## amorphous InGaZnO4 of low density (5.53 g/cm³), O atom (bonded to 2 Ga; 3.93 Å from the defect) at an O vacancy holding one H (charge -1; as H on metal; the missing O was bonded to 1 In and 2 Zn; nearest metals Zn at 1.2 Å, In at 1.9 Å, Zn at 2.1 Å, Ga at 3.1 Å and Zn at 3.7 Å)
HSE06 on r2SCAN geometries results
remark: such values missed their lab check; a learned potential made the glass; metals trap two of the electrons, and in HSE06 such forms are almost never as stable as charge +1; includes a lasting rearrangement of the glass; the sign means little, as η is near 1
C_Q(¹⁷O): 5.54 MHz